{"compound": "Au substituting for Cu at the Σ5 (310)[001] symmetric tilt grain boundary in fcc Cu", "system": "one Au atom per 0.20 nm² of boundary, pulled along its normal at 0 K with the lateral lattice held, 40-site bicrystal 3.6 Å across at its narrowest with boundaries 12 Å apart, strain counted from the clean bicrystal's length, tension positive", "method": "DFT (PBEsol)", "normal stress (at 18% strain) [GPa]": 18.2, "normal stress (at 19.5% strain) [GPa]": 18.7}